When cubic InP(100) covered by fcc Al(100), coincidence cell 2 is calculated with r²SCAN+rVV10, the minimum distance across the interface d_min is 2.32 Å.
We ran DFT (r2SCAN) on In on AlGaAs2(001) and found that its interface energy is 0.275 J/m^2.
We ran r²SCAN+rVV10 on Pnma NiSi(001) on P2/c GdTaO4(001) (remark: this method failed a lab check: work of separation) and found that its ideal work of separation (W_sep) is 1.44 J/m^2.
When MoSi₂N₄/BiOI bilayer is calculated with r²SCAN+rVV10, the areal binding energy is 15.4 meV/Å^2 and the vertical distance between the layers is 3.51 Å.